DFT results

## fluorinated monoclinic HfO2(001), with 7.6 bridging F per nm², surface O atom (bonded to H and 2 Hf; 0.1 Å below the adsorbate-free surface's top heavy atom) beside reacted HBr (split into Br (on Hf) and H (on O)), coverage 0.95 per nm²
r2SCAN on r2SCAN+rVV10 geometries results
remark: one of several forms of this termination; the surface is metastable, as it has a lower form; other products may be lower
Bader charge of O (ground state): -1.33 e
Bader charge of O (with the core hole, counting its charge): -1.00 e

## beta-Ga2O3 in C2/m, F on O's site next to Li on Ga's site, charge -1, on the O site with 3 Ga at 1.84 to 1.94 Å and the Ga site with 4 O at 1.84 to 1.87 Å, atom: O with 2 Ga at 1.78 to 1.84 Å and 1 Li at 1.84 Å, 1.8 Å from the defect
r²SCAN results
Bader charge of O (ground state): -1.32 e
change in the Bader charge of O (from the perfect crystal): -0.02 e

## hydroxylated wurtzite ZnO(0001), with 5.6 bridging OH per nm², surface O atom (bonded to 2 Zn, and to Sn of the adsorbate; 0.2 Å above the adsorbate-free surface's top heavy atom) beside the adsorbed product of the step O-Sn(OMe)3* + H2O → O-Sn(OH)(OMe)2* + MeOH (earlier: Sn(OMe)4 monomer binds at O-H and loses OMe as MeOH), coverage 0.92 per nm²
r2SCAN on r2SCAN+rVV10 geometries results
remark: the slab has an unscreened polarization field; the product may have lower forms
Bader charge of O (ground state): -1.25 e
Bader charge of O (with the core hole, counting its charge): -0.78 e

## hafnium zirconate in Pc, monoclinic, defect pair of an oxygen monovacancy and tantalum replacing hafnium (VO–TaHf), -1 charge state, polar o-phase, Hf and Zr ordered on alternate (001) planes, O site with O–Hf = 2.12–2.24 Å (×2) and O–Zr = 2.15–2.26 Å (×2)
r²SCAN results
remark: the vacancy's electrons may be shared out unevenly
Bader charge of O (mean over 2 atoms 2.0 Å from the defect's centre): -1.33 e
Bader charge of O (one atom 2.2 Å from the defect's centre): -1.34 e
Bader charge of Zr (one atom 2.4 Å from the defect's centre): 2.27 e
Bader charge of Hf (one atom 2.5 Å from the defect's centre): 2.41 e
Bader charge of Zr (one atom 2.6 Å from the defect's centre): 2.36 e
Bader charge of O (one atom 2.6 Å from the defect's centre): -1.32 e

## hydroxylated monoclinic ZrO2(-111), with 4.5 bridging OH per nm², O atom (bonded to H and O, and to Zr of the surface; donating an H bond to O) of intact adsorbed H2O2, coverage 0.75 per nm²
r2SCAN on r2SCAN+rVV10 geometries results
remark: at best metastable, as a reacted form is lower; a bond of the surface opens
Bader charge of O (ground state): -0.74 e

## orthorhombic Hf₀.₅Zr₀.₅O₂ capacitor with TiN(111) electrodes, added O atom (bonded to 6 Ti at 2.13 to 2.25 Å; 1.2 Å into the electrode from the electrode's outer plane that the polarization points towards) at O on N's site (1.2 Å into the electrode from the electrode's outer plane that the polarization points towards) in a stack
r²SCAN results
remark: one small model of the interface; the stack's own moments are left out
Bader charge of O (ground state): -1.48 e

## bare hexagonal La2O3(0001), surface O atom (bonded to H and 3 La; 0.5 Å above the adsorbate-free surface's top heavy atom) beside reacted H2S (split into SH (on La) and H (on O)), coverage 0.83 per nm²
r2SCAN on r2SCAN+rVV10 geometries results
remark: other products may be lower
Bader charge of O (ground state): -1.40 e

## α-cristobalite SiO₂(101) slab with single (Q3) silanols at a coverage of 4.9 nm⁻², surface O atom (bonded to Si, and to Mn of the adsorbate; accepting an H bond from O; 0.4 Å below the adsorbate-free surface's top heavy atom) beside the adsorbed product of the step O-H* + Mn(EtCp)2 → O-Mn(EtCp)* + EtCpH, adsorbate coverage of 0.61 per nm²
r2SCAN on r2SCAN+rVV10 geometries results
remark: the product may have lower forms
Bader charge of O (ground state): -1.52 e
Bader charge of O (with the core hole, counting its charge): -0.87 e

## monoclinic HfO2(001) between Ti3AlC(001) electrodes, O atom (bonded to 3 Hf at 2.00 to 2.14 Å; 2.7 Å from the defect's centre; 4.3 Å into the monoclinic HfO2(001) from the electrode's outer plane) at Mg on Hf's site (2.9 Å into the monoclinic HfO2(001) from the electrode's outer plane) in a stack
r²SCAN results
remark: one small model of the interface; the stack's own moments are left out
Bader charge of O (ground state): -1.36 e
gain of electrons on the atom with a core hole (in the bands within about 1 eV of the Fermi level): 0.00

## cubic yttrium sesquioxide in Ia3̄, cubic, defect pair of an oxygen monovacancy and silicon replacing yttrium (VO–SiY), charge state +3, at the Y site coordinated by 6 O at 2.25–2.33 Å
r²SCAN results
Bader charge of O (one atom 1.5 Å from the defect's centre): -1.60 e
Bader charge of O (one atom 1.7 Å from the defect's centre): -1.60 e
Bader charge of O (one atom 1.9 Å from the defect's centre): -1.58 e
Bader charge of Y (one atom 2.8 Å from the defect's centre): 2.17 e
Bader charge of O (one atom 2.9 Å from the defect's centre): -1.59 e
Bader charge of Y (mean over 2 atoms 2.9 Å from the defect's centre): 2.16 e

## hydroxylated anatase TiO₂(001) surface (4.7 terminal OH/nm²), O atom (bonded to C, and to Ti of the surface; accepting an H bond from O) of intact adsorbed acetylacetone (enol), adsorbate coverage of 0.78 per nm²
r2SCAN on r2SCAN+rVV10 geometries results
remark: the real surface's full reconstruction is left out
Bader charge of O (ground state): -1.23 e
Bader charge of O (with the core hole, counting its charge): -0.75 e
adsorbate's gain of Bader electrons with the core hole (which overstates the charge transfer): 0.14

## m-phase HfO₂(001) contacted on both sides by TaC(001), O atom (bonded to 2 Hf at 1.96 to 1.98 Å with an angle of 107°; 2.3 Å from the defect's centre; 3.4 Å into the monoclinic HfO2(001) from the electrode's outer plane) at an O vacancy (2.1 Å into the monoclinic HfO2(001) from the electrode's outer plane) in a stack
r²SCAN results
remark: one small model of the interface; the stack has a lower, rebuilt form; atoms move off their sites
Bader charge of O (ground state): -1.28 e
gain of electrons on the atom with a core hole (in the bands within about 1 eV of the Fermi level): 0.00

## MgO in Fm-3m, Li on Mg's site next to a vacancy of O, charge -1, atom: O with 5 Mg at 2.04 to 2.08 Å and 1 Li at 2.17 Å, 2.2 Å from the defect
r²SCAN results
remark: leaves out electrons in basins with no nucleus
Bader charge of O (ground state): -1.67 e
change in the Bader charge of O (from the perfect crystal): 0.00 e

## bare Ti(0001) surface, O atom (in C6H5CoO; bonded to C, and to 3 Ti of the surface) of the adsorbed product of the step CoCp(CO)2 → Co(C5H5)(CO)* + CO*, adsorbate coverage of 0.84 per nm²
r2SCAN on r2SCAN+rVV10 geometries results
remark: the product may have lower forms
Bader charge of O (ground state): -1.25 e
Bader charge of O (with the core hole, counting its charge): -0.79 e
adsorbate's gain of Bader electrons with the core hole (which overstates the charge transfer): 0.70

## (111) facet of In₂O₃ in the bixbyite structure, hydroxylated to 3.4 bridging OH per nm², surface O atom (bonded to In, and to Si of the adsorbate; 0.6 Å above the adsorbate-free surface's top heavy atom) beside the adsorbed product of the step O-H* + SiH2(NEt2)2 → O-SiH2(NEt2)* + HNEt2, adsorbate coverage of 0.56 per nm²
r2SCAN on r2SCAN+rVV10 geometries results
remark: the product may have lower forms
Bader charge of O (ground state): -1.51 e
Bader charge of O (with the core hole, counting its charge): -0.86 e

## a-Ta₂O₅ (4.7 OH/nm²), O atom (bonded to Mo) of intact adsorbed MoO2Cl2, adsorbate coverage of 0.79 per nm²
r2SCAN on r2SCAN+rVV10 geometries results
remark: one small patch, and a learned potential made the glass; the surface is metastable, as it has a lower form
Bader charge of O (ground state): -0.70 e
Bader charge of O (with the core hole, counting its charge): -0.47 e
adsorbate's gain of Bader electrons with the core hole (which overstates the charge transfer): 0.32

## zircon (ZrSiO₄), defect pair of an oxygen monovacancy and aluminum replacing silicon (VO–AlSi), charge +1, atom: O with 1 Al at 1.72 Å and 2 Zr at 2.04 to 2.28 Å, 1.7 Å from the defect
r²SCAN results
Bader charge of O (ground state): -1.42 e
change in the Bader charge of O (from the perfect crystal): 0.06 e

## bare Rh(111), O atom (bonded to N) of intact adsorbed Co(CO)3(NO), coverage 1.01 per nm²
r2SCAN on r2SCAN+rVV10 geometries results
remark: at best metastable, as a reacted form is lower
Bader charge of O (ground state): -0.47 e

## bixbyite scandium sesquioxide, defect pair of zirconium replacing scandium and fluorine replacing oxygen (ZrSc–FO), charge state 0, at the Sc site coordinated by 6 O at 2.08–2.16 Å
r²SCAN results
Bader charge of O (one atom 2.1 Å from the defect's centre): -1.40 e
Bader charge of O (one atom 2.2 Å from the defect's centre): -1.40 e
Bader charge of O (one atom 2.3 Å from the defect's centre): -1.38 e
Bader charge of O (one atom 2.6 Å from the defect's centre): -1.39 e
Bader charge of Sc (mean over 2 atoms 2.7 Å from the defect's centre): 2.08 e
Bader charge of Sc (one atom 3.1 Å from the defect's centre): 2.07 e

## an extra O atom in amorphous Ta50N32O18, in one cell, at the most stable site, with nearby atoms Ta 2.10, Ta 2.12, Ta 2.16, Ta 2.18 Å away
r²SCAN results
remark: a most stable site has a host atom moved to another place, and a lower one may have been missed; a learned potential made the glass
Bader charge of O: -1.29 e
rough partial volume of O: 4.4 Å³
largest displacement of a host atom (one of N): 2.48 Å

## zinc-blende ZnS(110) at 1 ML H₂S (one per top Zn), a third of it split into SH and H, O atom (in OH; bonded to H, and to S of the surface; accepting an H bond from S, donating an H bond to S) of reacted atomic O (turned into OH (with H from the slab, on S)), adsorbate coverage of 0.82 per nm²
r2SCAN on r2SCAN+rVV10 geometries results
remark: the surface is metastable, as it has a lower form; other products may be lower; less sure, as electrons probably drifted into a level that the hole pulls down
Bader charge of O (with the core hole, counting its charge): -0.74 e
adsorbate's gain of Bader electrons with the core hole (which overstates the charge transfer): 0.49

## alpha-aluminum(III) oxide in R3̄c, rhombohedral, defect pair of an oxygen self-interstitial and hafnium replacing aluminum (Oᵢ–Hf_Al), charge state -1
r²SCAN results
Bader charge of O (one atom 3.9 Å from the defect's centre): -1.66 e
Bader charge of Al (one atom 4.4 Å from the defect's centre): 2.50 e
Bader charge of O (one atom 4.5 Å from the defect's centre): -1.67 e
Bader charge of O (one atom 4.6 Å from the defect's centre): -1.66 e

## Ta5N6 in P63/mcm, O trapped at a vacancy of N, O next to 5 Ta and 1 N
r²SCAN results
remark: the real crystal is probably full of vacancies, unlike this ideal one
Bader charge of O: -1.35 e
Bader volume of O: 10.8 Å³

## zircon-type hafnium(IV) silicate, defect pair of a silicon-on-hafnium antisite and phosphorus replacing silicon (SiHf–PSi), charge +1, atom: O with 1 P at 1.51 Å and 1 Hf at 2.10 Å, 1.5 Å from the defect
r²SCAN results
Bader charge of O (ground state): -1.48 e
change in the Bader charge of O (from the perfect crystal): 0.00 e